First-principles data

* ordered Mg0.75Cd0.25Te (space group P-43m), Fe_Cd, chemically ordered alloy: HSE06 hybrid DFT shortest Fe–Te bond length, q = +1 2.64 Å, Δr(Fe) from the lattice site, q = +1 0.01 Å, shortest Fe–Te bond length, q = 0 2.71 Å, Δr(Fe) from the lattice site, q = 0 0.01 Å, shortest Fe–Te bond length, q = -1 2.69 Å, Δr(Fe) from the lattice site, q = -1 0.01 Å